formula	space group	system	functional	remark	result	observed
hexagonal tungsten(VI) oxide (WO3)	P6, #168	-	r2SCAN	-	density 6.73 g/cm3; formation energy with respect to competing phases 10 meV per atom; crystal binding energy relative to isolated atoms 6.43 eV atom⁻¹	WO3 (P21/c): cohesive energy = 6.3217 eV per atom (standard enthalpy of atomisation at 298 K); WO3 (monoclinic, P21/c): density = 7.2 g/cm³
orange HgI2	P42/nmc	-	AMSET (on r2SCAN's bands)	-	electron drift mobility in the photodiode 42.8 cm²/(V s); μ_h (photodiode) 5.1 cm²/(V s)	-
trigonal TaZrLaO6	P312, #149	-	PBE0	-	V/N 14.4 Å3/atom	-
CsCdAlSb2	Pnma	-	HSE06+D3	-	calculated smallest direct band-gap energy E_g,dir 0.41 eV; density 5.60 g/cm3	-
tetragonal In2CuNaTe4	I-42m, #121	-	r2SCAN	-	enthalpy of formation -0.52 eV atom⁻¹	-
ScAsS3	P21/m	-	r2SCAN+rVV10	-	calculated VBM–CBM gap 0.65 eV	-
tetragonal Zr4Hf8CaLi3N16	I4/mmm, #139	-	r2SCAN, for the best-conducting or the mean polarisation	-	lowest plasmon energy for the most conductive or the average polarisation 1.87 eV	-
YTc2Ge2	I4/mmm	-	r2SCAN	-	density 7.87 g/cm3; formation energy with respect to competing phases 91 meV per atom; crystal binding energy relative to isolated atoms 5.34 eV atom⁻¹; DOS at the Fermi level 0.57 per eV per atom	-
orthorhombic Al5Au3Y2	Ibam, #72	-	phonons alone in r2SCAN, at 300 K	-	mean free path of conduction electrons at 300 K with the r2SCAN meta-GGA 8.1 nm	-
tetragonal Hf4O5N2	I4cm, #108	temperature: 300, mass of: Hf, mass: 91.2	Boltzmann equation in r2SCAN, with Hf's mass set to 91.2	-	Tr(κ_ph)/3 at T = 300 K from the phonon Boltzmann equation at the r2SCAN level, with one atomic species assigned a different mass 7.38 W/mK; maximum directional κ_L at 300 K from the r2SCAN phonon Boltzmann transport equation with one element's mass modified 7.71 W/mK; r2SCAN BTE phonon thermal conductivity κ_ph in the direction of poorest heat conduction at 300 K, with one element assigned a different mass 7.22 W/mK; κ_L,max/κ_L,min at 300 K (r²SCAN, BTE, mass of one element modified) 1.07; orientationally averaged lattice thermal conductivity κ_l at 300 K with monoisotopic elements and mass substitution on one species (Peierls–Boltzmann equation, r2SCAN) 7.39 W/mK; average frequency-normalised phonon broadening at 300 K from Boltzmann transport in r2SCAN with a modified mass for one element 2.60 %	-
trigonal GaZnEuSi5As2	P-3m1, #164	-	r2SCAN	the magnetic order is undecided	magnetic moment 0.70 Bohr magnetons per atom	-
monoclinic V4BaO9	P2/c, #13	-	r2SCAN+U	-	incompressibility 89 GPa	-